Calculated properties

| Formula | Space group | Theory | Remark | Largest atomic moment [μB] | Magnetisation [T] | Size of the spin polarisation at Fermi level [%] | Lead of parallel spins over the best other order [meV per magnetic atom] |
|---|---|---|---|---|---|---|---|
| VNiTeS$_{3}$ | No. 10 | r2SCAN+rVV10 | the magnetic order is undecided | 0.71 | 0.03 | 53 | -1 |